DFT results

* antiperovskite Mn3PdN (Pm-3m): DFT (r2SCAN) largest atom-resolved magnetic moment 3.32 μ_B, μ_0M_s 0.00 T, abs((N_↑ − N_↓)/(N_↑ + N_↓)) at E_F 0.0 %, min(E_non-FM) − E_FM -104 meV per magnetic atom